First-principles data

| crystal | space group | system | functional | remark | defect formation energy relative to the lowest-energy N site at the Au-rich limit where a native defect becomes spontaneous [eV] | defect formation energy relative to the lowest-energy N site at the Al-rich limit where a native defect becomes spontaneous [eV] | formation energy relative to the most stable N site, at the midpoint of the chemical potential range [eV] |
|---|---|---|---|---|---|---|---|
| AuAl | P2_1/m, #11 | rearranged defect that started as N on the Au site, initial site Au(2e), nearest-neighbor distance to Al 2.59 Å, β = 92° | RPBE | not checked against measurements; a lower pair with a displaced host atom isn't counted; a host atom left its site as it relaxed | 0.08 | 0.08 | 0.08 |